Calculated properties

tetragonal ScAl5N6 (space group P-4m2), neutral N monovacancy (site 2 of 3), 48 atoms per supercell, pure elements as reference by r²SCAN -> formation energy 6.11 eV
tetragonal MoMnCo2 (space group P4/mmm), neutral Mo monovacancy, 32 atoms per supercell, pure elements as reference by MACE-MPA-0 (machine-learned potential) -> formation energy 2.04 eV
cubic PdGeTe (space group P213), neutral Pd monovacancy, 24 atoms per supercell, pure elements as reference by PET-OMat-S (machine-learned potential) -> formation energy 1.79 eV
Hf3Co4Ge2Si2 (space group Immm), neutral Ge vacancy, 33-atom cell, from the pure elements by SOGGA (remark: doubtful: it includes the strain energy of another functional's geometry) -> formation energy 3.39 eV
Ga7AlN6P2 (space group Pm), neutral P vacancy (next to 4 Ga), 32-atom cell, from the pure elements by PET-OMat-S (machine-learned potential) -> formation energy 0.83 eV
rhombohedral Mn3Sn2S2 (space group R-3m), neutral S monovacancy, 28 atoms per supercell, pure elements as reference by TM (remark: doubtful: it includes the strain energy of another functional's geometry) -> formation energy 3.47 eV
TaNbP2 (space group Pc), neutral P vacancy (next to 1 Nb and 5 Ta), 32-atom cell, from the pure elements by BEEF-vdW (remark: doubtful: it includes the strain energy of another functional's geometry) -> formation energy 4.28 eV
trigonal Mg3Cd2HgTe6 (space group P3m1), neutral Hg monovacancy, 48 atoms per supercell, pure elements as reference by r²SCAN -> formation energy 2.08 eV